Simulation summary

Task: estimate the HSE06 + SOC result for the interface of In₀.₅Ga₀.₅As₀.₉₃₇₅Sb₀.₀₆₂₅ with InGaAs (In fraction 0.5), coherently strained to (001)-oriented InP.
Answer: CBO (In₀.₅Ga₀.₅As relative to In₀.₅Ga₀.₅As₀.₉₃₇₅Sb₀.₀₆₂₅) 0.00222 eV, VBO (In₀.₅Ga₀.₅As₀.₉₃₇₅Sb₀.₀₆₂₅ relative to In₀.₅Ga₀.₅As) 0.0872 eV, calculated band gap Eg of In₀.₅Ga₀.₅As₀.₉₃₇₅Sb₀.₀₆₂₅ 0.562 eV and calculated band gap Eg of In₀.₅Ga₀.₅As 0.652 eV

Task: estimate the HSE06 + SOC result for the interface of InAlP (In fraction 0.0625) with GaP, coherently strained to (001)-oriented GaP.
Answer: CBO (GaP relative to In₀.₀₆₂₅Al₀.₉₃₇₅P) 0.560 eV, VBO (In₀.₀₆₂₅Al₀.₉₃₇₅P relative to GaP) -0.491 eV, calculated band gap Eg of In₀.₀₆₂₅Al₀.₉₃₇₅P 2.15 eV and calculated band gap Eg of GaP 2.22 eV

Q: What does HSE06 + SOC give for the interface of ZnCdSe (Zn fraction 0.1875) with Zn₀.₃₇₅Cd₀.₂₅Mg₀.₃₇₅Se, coherently strained to (001)-oriented InP?
A: The CBO (Zn₀.₃₇₅Cd₀.₂₅Mg₀.₃₇₅Se relative to Zn₀.₁₈₇₅Cd₀.₈₁₂₅Se) is 0.587 eV, the VBO (Zn₀.₁₈₇₅Cd₀.₈₁₂₅Se relative to Zn₀.₃₇₅Cd₀.₂₅Mg₀.₃₇₅Se) is 0.332 eV, the calculated band gap Eg of Zn₀.₁₈₇₅Cd₀.₈₁₂₅Se is 1.46 eV and the calculated band gap Eg of Zn₀.₃₇₅Cd₀.₂₅Mg₀.₃₇₅Se is 2.38 eV.

Task: estimate the HSE06 + SOC result for the interface of GaSb with In₀.₃₇₅Al₀.₆₂₅As₀.₆₈₇₅Sb₀.₃₁₂₅, coherently strained to (001)-oriented GaSb.
Answer: CBO (In₀.₃₇₅Al₀.₆₂₅As₀.₆₈₇₅Sb₀.₃₁₂₅ relative to GaSb) -0.0457 eV, VBO (GaSb relative to In₀.₃₇₅Al₀.₆₂₅As₀.₆₈₇₅Sb₀.₃₁₂₅) 0.533 eV, calculated band gap Eg of GaSb 0.589 eV and calculated band gap Eg of In₀.₃₇₅Al₀.₆₂₅As₀.₆₈₇₅Sb₀.₃₁₂₅ 1.08 eV

Task: estimate the HSE06 + SOC result for the interface of In₀.₃₇₅Ga₀.₆₂₅As₀.₆₈₇₅Sb₀.₃₁₂₅ with InAlSb (In fraction 0.125), coherently strained to (001)-oriented InAs.
Answer: CBO (In₀.₁₂₅Al₀.₈₇₅Sb relative to In₀.₃₇₅Ga₀.₆₂₅As₀.₆₈₇₅Sb₀.₃₁₂₅) 1.09 eV, VBO (In₀.₃₇₅Ga₀.₆₂₅As₀.₆₈₇₅Sb₀.₃₁₂₅ relative to In₀.₁₂₅Al₀.₈₇₅Sb) 0.0403 eV, calculated band gap Eg of In₀.₃₇₅Ga₀.₆₂₅As₀.₆₈₇₅Sb₀.₃₁₂₅ 0.188 eV and calculated band gap Eg of In₀.₁₂₅Al₀.₈₇₅Sb 1.32 eV

Task: estimate the HSE06 + SOC result for the interface of ZnCdSe (Zn fraction 0.5) with Hg₀.₅Cd₀.₅S₀.₆₂₅Se₀.₃₇₅, coherently strained to (001)-oriented InP.
Answer: CBO (Hg₀.₅Cd₀.₅S₀.₆₂₅Se₀.₃₇₅ relative to Zn₀.₅Cd₀.₅Se) -0.831 eV, VBO (Zn₀.₅Cd₀.₅Se relative to Hg₀.₅Cd₀.₅S₀.₆₂₅Se₀.₃₇₅) -0.0537 eV, calculated band gap Eg of Zn₀.₅Cd₀.₅Se 1.75 eV and calculated band gap Eg of Hg₀.₅Cd₀.₅S₀.₆₂₅Se₀.₃₇₅ 0.866 eV

Task: estimate the HSE06 + SOC result for the interface of Si with SiSn (Sn fraction 0.09375), coherently strained to (001)-oriented Si.
Answer: CBO (Si₀.₉₀₆₂₅Sn₀.₀₉₃₇₅ relative to Si) -0.0290 eV, VBO (Si relative to Si₀.₉₀₆₂₅Sn₀.₀₉₃₇₅) -0.401 eV, calculated band gap Eg of Si 1.12 eV and calculated band gap Eg of Si₀.₉₀₆₂₅Sn₀.₀₉₃₇₅ 0.693 eV

Q: What does HSE06 + SOC give for the interface of GaSb with InAlSb (In fraction 0.8125), coherently strained to (001)-oriented In₀.₃₁₂₅Ga₀.₆₈₇₅Sb?
A: The CBO (In₀.₈₁₂₅Al₀.₁₈₇₅Sb relative to GaSb) is 0.159 eV, the VBO (GaSb relative to In₀.₈₁₂₅Al₀.₁₈₇₅Sb) is 0.0338 eV, the calculated band gap Eg of GaSb is 0.296 eV and the calculated band gap Eg of In₀.₈₁₂₅Al₀.₁₈₇₅Sb is 0.489 eV.

Q: What does HSE06 + SOC give for the interface of GaAs with In₀.₀₆₂₅Al₀.₃₁₂₅Ga₀.₆₂₅As, coherently strained to (001)-oriented In₀.₁₂₅Al₀.₈₇₅As?
A: The CBO (In₀.₀₆₂₅Al₀.₃₁₂₅Ga₀.₆₂₅As relative to GaAs) is 0.197 eV, the VBO (GaAs relative to In₀.₀₆₂₅Al₀.₃₁₂₅Ga₀.₆₂₅As) is 0.206 eV, the calculated band gap Eg of GaAs is 1.14 eV and the calculated band gap Eg of In₀.₀₆₂₅Al₀.₃₁₂₅Ga₀.₆₂₅As is 1.54 eV.

Task: estimate the HSE06 + SOC result for the interface of GaSb with Al₀.₂₅Ga₀.₇₅As₀.₂₅Sb₀.₇₅, coherently strained to (001)-oriented AlAs₀.₂₅Sb₀.₇₅.
Answer: CBO (Al₀.₂₅Ga₀.₇₅As₀.₂₅Sb₀.₇₅ relative to GaSb) -0.0538 eV, VBO (GaSb relative to Al₀.₂₅Ga₀.₇₅As₀.₂₅Sb₀.₇₅) 0.260 eV, calculated band gap Eg of GaSb 0.650 eV and calculated band gap Eg of Al₀.₂₅Ga₀.₇₅As₀.₂₅Sb₀.₇₅ 0.856 eV

Q: What does HSE06 + SOC give for the interface of ZnCdSe (Zn fraction 0.375) with Zn₀.₅₆₂₅Cd₀.₄₃₇₅Se₀.₆₂₅Te₀.₃₇₅, coherently strained to (001)-oriented InP?
A: The CBO (Zn₀.₅₆₂₅Cd₀.₄₃₇₅Se₀.₆₂₅Te₀.₃₇₅ relative to Zn₀.₃₇₅Cd₀.₆₂₅Se) is 0.327 eV, the VBO (Zn₀.₃₇₅Cd₀.₆₂₅Se relative to Zn₀.₅₆₂₅Cd₀.₄₃₇₅Se₀.₆₂₅Te₀.₃₇₅) is -0.534 eV, the calculated band gap Eg of Zn₀.₃₇₅Cd₀.₆₂₅Se is 1.62 eV and the calculated band gap Eg of Zn₀.₅₆₂₅Cd₀.₄₃₇₅Se₀.₆₂₅Te₀.₃₇₅ is 1.41 eV.

Task: estimate the HSE06 + SOC result for In0.8125Ga0.1875As/In0.6875Al0.3125As0.75Sb0.25 on In0.625Al0.375As(001).
Answer: CBO (In₀.₆₈₇₅Al₀.₃₁₂₅As₀.₇₅Sb₀.₂₅ relative to In₀.₈₁₂₅Ga₀.₁₈₇₅As) 0.448 eV, VBO (In₀.₈₁₂₅Ga₀.₁₈₇₅As relative to In₀.₆₈₇₅Al₀.₃₁₂₅As₀.₇₅Sb₀.₂₅) -0.172 eV, calculated band gap Eg of In₀.₈₁₂₅Ga₀.₁₈₇₅As 0.412 eV and calculated band gap Eg of In₀.₆₈₇₅Al₀.₃₁₂₅As₀.₇₅Sb₀.₂₅ 0.688 eV

Task: estimate the HSE06 + SOC result for Zn0.375Cd0.625S0.4375Te0.5625/Hg0.6875Zn0.3125S0.375Te0.625 on ZnTe(001).
Answer: CBO (Hg₀.₆₈₇₅Zn₀.₃₁₂₅S₀.₃₇₅Te₀.₆₂₅ relative to Zn₀.₃₇₅Cd₀.₆₂₅S₀.₄₃₇₅Te₀.₅₆₂₅) -0.738 eV, VBO (Zn₀.₃₇₅Cd₀.₆₂₅S₀.₄₃₇₅Te₀.₅₆₂₅ relative to Hg₀.₆₈₇₅Zn₀.₃₁₂₅S₀.₃₇₅Te₀.₆₂₅) -0.356 eV, calculated band gap Eg of Zn₀.₃₇₅Cd₀.₆₂₅S₀.₄₃₇₅Te₀.₅₆₂₅ 1.45 eV and calculated band gap Eg of Hg₀.₆₈₇₅Zn₀.₃₁₂₅S₀.₃₇₅Te₀.₆₂₅ 0.358 eV

Task: estimate the HSE06 + SOC result for the interface of GaAs with InGaAs (In fraction 0.375), coherently strained to (001)-oriented GaAs.
Answer: CBO (In₀.₃₇₅Ga₀.₆₂₅As relative to GaAs) -0.329 eV, VBO (GaAs relative to In₀.₃₇₅Ga₀.₆₂₅As) -0.152 eV, calculated band gap Eg of GaAs 1.30 eV and calculated band gap Eg of In₀.₃₇₅Ga₀.₆₂₅As 0.823 eV

Q: What does HSE06 + SOC give for the interface of InP with InAlAs (In fraction 0.5625), coherently strained to (001)-oriented In₀.₅₆₂₅Al₀.₄₃₇₅As?
A: The CBO (In₀.₅₆₂₅Al₀.₄₃₇₅As relative to InP) is 0.138 eV, the VBO (InP relative to In₀.₅₆₂₅Al₀.₄₃₇₅As) is -0.206 eV, the calculated band gap Eg of InP is 1.35 eV and the calculated band gap Eg of In₀.₅₆₂₅Al₀.₄₃₇₅As is 1.29 eV.

Q: What does HSE06 + SOC give for the interface of InAs with InAsP (P fraction 0.1875), coherently strained to (001)-oriented InAs₀.₇₅P₀.₂₅?
A: The CBO (InAs₀.₈₁₂₅P₀.₁₈₇₅ relative to InAs) is 0.0862 eV, the VBO (InAs relative to InAs₀.₈₁₂₅P₀.₁₈₇₅) is 0.0929 eV, the calculated band gap Eg of InAs is 0.308 eV and the calculated band gap Eg of InAs₀.₈₁₂₅P₀.₁₈₇₅ is 0.487 eV.

Task: estimate the HSE06 + SOC result for Al0.4375Ga0.5625N/Al0.875Ga0.125N on GaN(0001).
Answer: CBO (Al₀.₈₇₅Ga₀.₁₂₅N relative to Al₀.₄₃₇₅Ga₀.₅₆₂₅N) 0.606 eV, calculated band gap Eg of Al₀.₄₃₇₅Ga₀.₅₆₂₅N 4.00 eV and calculated band gap Eg of Al₀.₈₇₅Ga₀.₁₂₅N 4.80 eV

Task: estimate the HSE06 + SOC result for the interface of InGaP (In fraction 0.1875) with Al₀.₄₃₇₅Ga₀.₅₆₂₅As₀.₅₆₂₅P₀.₄₃₇₅, coherently strained to (001)-oriented GaAs.
Answer: CBO (Al₀.₄₃₇₅Ga₀.₅₆₂₅As₀.₅₆₂₅P₀.₄₃₇₅ relative to In₀.₁₈₇₅Ga₀.₈₁₂₅P) -0.00677 eV, VBO (In₀.₁₈₇₅Ga₀.₈₁₂₅P relative to Al₀.₄₃₇₅Ga₀.₅₆₂₅As₀.₅₆₂₅P₀.₄₃₇₅) 0.0225 eV, calculated band gap Eg of In₀.₁₈₇₅Ga₀.₈₁₂₅P 1.85 eV and calculated band gap Eg of Al₀.₄₃₇₅Ga₀.₅₆₂₅As₀.₅₆₂₅P₀.₄₃₇₅ 1.86 eV

Task: estimate the HSE06 + SOC result for the interface of GaAsP (P fraction 0.125) with Al₀.₅Ga₀.₅As₀.₄₃₇₅P₀.₅₆₂₅, coherently strained to (110)-oriented GaAs.
Answer: CBO (Al₀.₅Ga₀.₅As₀.₄₃₇₅P₀.₅₆₂₅ relative to GaAs₀.₈₇₅P₀.₁₂₅) 0.149 eV, VBO (GaAs₀.₈₇₅P₀.₁₂₅ relative to Al₀.₅Ga₀.₅As₀.₄₃₇₅P₀.₅₆₂₅) 0.438 eV, calculated band gap Eg of GaAs₀.₈₇₅P₀.₁₂₅ 1.39 eV and calculated band gap Eg of Al₀.₅Ga₀.₅As₀.₄₃₇₅P₀.₅₆₂₅ 1.97 eV

Task: estimate the HSE06 + SOC result for In0.5Ga0.5As/MgS0.75Te0.25 on In0.4375Al0.5625As(110) (remark: this method failed a lab check: barrier for electrons).
Answer: CBO (MgS₀.₇₅Te₀.₂₅ relative to In₀.₅Ga₀.₅As) 1.01 eV

Task: estimate the HSE06 + SOC result for Ge0.875Sn0.125/Si0.75Ge0.25 on Si0.5Ge0.5(001).
Answer: CBO (Si₀.₇₅Ge₀.₂₅ relative to Ge₀.₈₇₅Sn₀.₁₂₅) -0.346 eV, VBO (Ge₀.₈₇₅Sn₀.₁₂₅ relative to Si₀.₇₅Ge₀.₂₅) 0.921 eV and calculated band gap Eg of Si₀.₇₅Ge₀.₂₅ 0.869 eV

Task: estimate the HSE06 + SOC result for the interface of GaAs with ZnCdSe (Zn fraction 0.8125), coherently strained to (110)-oriented Ge (remark: this method failed a lab check: barrier for electrons).
Answer: CBO (Zn₀.₈₁₂₅Cd₀.₁₈₇₅Se relative to GaAs) -0.0787 eV

Task: estimate the a dielectric-dependent hybrid + SOC result for the interface of BaZrO₃ with PbSnO₃, coherently strained to (001)-oriented Ba₀.₅Pb₀.₅HfO₃ (remark: this method failed a lab check: barrier for electrons).
Answer: CBO (PbSnO₃ relative to BaZrO₃) -1.56 eV

Q: What does HSE06 + SOC give for the interface of AlGaSb (Al fraction 0.5625) with GaSb, coherently strained to (001)-oriented GaSb?
A: The CBO (GaSb relative to Al₀.₅₆₂₅Ga₀.₄₃₇₅Sb) is -0.396 eV, the VBO (Al₀.₅₆₂₅Ga₀.₄₃₇₅Sb relative to GaSb) is -0.247 eV, the calculated band gap Eg of Al₀.₅₆₂₅Ga₀.₄₃₇₅Sb is 1.23 eV and the calculated band gap Eg of GaSb is 0.589 eV.

Task: estimate the HSE06 + SOC result for In0.125Al0.25Ga0.625Sb/In0.125Al0.875Sb on GaSb(001).
Answer: CBO (In₀.₁₂₅Al₀.₈₇₅Sb relative to In₀.₁₂₅Al₀.₂₅Ga₀.₆₂₅Sb) 0.262 eV, VBO (In₀.₁₂₅Al₀.₂₅Ga₀.₆₂₅Sb relative to In₀.₁₂₅Al₀.₈₇₅Sb) 0.268 eV, calculated band gap Eg of In₀.₁₂₅Al₀.₂₅Ga₀.₆₂₅Sb 0.821 eV and calculated band gap Eg of In₀.₁₂₅Al₀.₈₇₅Sb 1.35 eV

Q: What does HSE06 + SOC give for the interface of Al₀.₆₈₇₅Ga₀.₃₁₂₅As₀.₆₂₅P₀.₃₇₅ with GaAs, coherently strained to (001)-oriented GaAs?
A: The CBO (GaAs relative to Al₀.₆₈₇₅Ga₀.₃₁₂₅As₀.₆₂₅P₀.₃₇₅) is -0.0816 eV, the VBO (Al₀.₆₈₇₅Ga₀.₃₁₂₅As₀.₆₂₅P₀.₃₇₅ relative to GaAs) is -0.520 eV, the calculated band gap Eg of Al₀.₆₈₇₅Ga₀.₃₁₂₅As₀.₆₂₅P₀.₃₇₅ is 1.91 eV and the calculated band gap Eg of GaAs is 1.30 eV.

Q: What does HSE06 + SOC give for the interface of In₀.₄₃₇₅Ga₀.₅₆₂₅As₀.₅P₀.₅ with In₀.₄₃₇₅Al₀.₅Ga₀.₀₆₂₅As, coherently strained to (001)-oriented In₀.₃₇₅Al₀.₆₂₅As?
A: The CBO (In₀.₄₃₇₅Al₀.₅Ga₀.₀₆₂₅As relative to In₀.₄₃₇₅Ga₀.₅₆₂₅As₀.₅P₀.₅) is 0.239 eV, the VBO (In₀.₄₃₇₅Ga₀.₅₆₂₅As₀.₅P₀.₅ relative to In₀.₄₃₇₅Al₀.₅Ga₀.₀₆₂₅As) is 0.105 eV, the calculated band gap Eg of In₀.₄₃₇₅Ga₀.₅₆₂₅As₀.₅P₀.₅ is 1.13 eV and the calculated band gap Eg of In₀.₄₃₇₅Al₀.₅Ga₀.₀₆₂₅As is 1.47 eV.

Task: estimate the HSE06 + SOC result for Mg0.125Zn0.875O/Cd0.1875Zn0.8125O on ZnO(0001).
Answer: CBO (Cd₀.₁₈₇₅Zn₀.₈₁₂₅O relative to Mg₀.₁₂₅Zn₀.₈₇₅O) -0.627 eV, calculated band gap Eg of Mg₀.₁₂₅Zn₀.₈₇₅O 2.74 eV and calculated band gap Eg of Cd₀.₁₈₇₅Zn₀.₈₁₂₅O 1.91 eV

Task: estimate the HSE06 + SOC result for the interface of Al₀.₁₂₅Ga₀.₈₇₅As₀.₅₆₂₅P₀.₄₃₇₅ with GaAsP (P fraction 0.0625), coherently strained to (001)-oriented GaAs.
Answer: CBO (GaAs₀.₉₃₇₅P₀.₀₆₂₅ relative to Al₀.₁₂₅Ga₀.₈₇₅As₀.₅₆₂₅P₀.₄₃₇₅) -0.244 eV, VBO (Al₀.₁₂₅Ga₀.₈₇₅As₀.₅₆₂₅P₀.₄₃₇₅ relative to GaAs₀.₉₃₇₅P₀.₀₆₂₅) -0.181 eV, calculated band gap Eg of Al₀.₁₂₅Ga₀.₈₇₅As₀.₅₆₂₅P₀.₄₃₇₅ 1.78 eV and calculated band gap Eg of GaAs₀.₉₃₇₅P₀.₀₆₂₅ 1.35 eV

Task: estimate the HSE06 + SOC result for the interface of GaAs with In₀.₂₅Al₀.₀₆₂₅Ga₀.₆₈₇₅As₀.₆₈₇₅P₀.₃₁₂₅, coherently strained to (001)-oriented GaAs.
Answer: CBO (In₀.₂₅Al₀.₀₆₂₅Ga₀.₆₈₇₅As₀.₆₈₇₅P₀.₃₁₂₅ relative to GaAs) 0.00569 eV, VBO (GaAs relative to In₀.₂₅Al₀.₀₆₂₅Ga₀.₆₈₇₅As₀.₆₈₇₅P₀.₃₁₂₅) 0.0960 eV, calculated band gap Eg of GaAs 1.30 eV and calculated band gap Eg of In₀.₂₅Al₀.₀₆₂₅Ga₀.₆₈₇₅As₀.₆₈₇₅P₀.₃₁₂₅ 1.41 eV

Q: What does HSE06 + SOC give for the interface of SiGe (Ge fraction 0.78125) with GeSn (Sn fraction 0.0625), coherently strained to (001)-oriented Ge?
A: The CBO (Ge₀.₉₃₇₅Sn₀.₀₆₂₅ relative to Si₀.₂₁₈₇₅Ge₀.₇₈₁₂₅) is -0.00509 eV, the VBO (Si₀.₂₁₈₇₅Ge₀.₇₈₁₂₅ relative to Ge₀.₉₃₇₅Sn₀.₀₆₂₅) is -0.262 eV, the calculated band gap Eg of Si₀.₂₁₈₇₅Ge₀.₇₈₁₂₅ is 0.813 eV and the calculated band gap Eg of Ge₀.₉₃₇₅Sn₀.₀₆₂₅ is 0.546 eV.

Task: estimate the HSE06 + SOC result for the interface of InGaN (In fraction 0.0625) with AlGaN (Al fraction 0.6875), coherently strained to (0001)-oriented GaN.
Answer: CBO (Al₀.₆₈₇₅Ga₀.₃₁₂₅N relative to In₀.₀₆₂₅Ga₀.₉₃₇₅N) 0.994 eV, calculated band gap Eg of In₀.₀₆₂₅Ga₀.₉₃₇₅N 2.96 eV and calculated band gap Eg of Al₀.₆₈₇₅Ga₀.₃₁₂₅N 4.45 eV